DFT results

| Crystal | Symmetry | Case | Theory | Substitution energy E_sub [eV] |
|---|---|---|---|---|
| Sr₃B₂O₆ | R-3c, no. 167 | Ga_B, 1/8 substitution | PBEsol | 3.26 |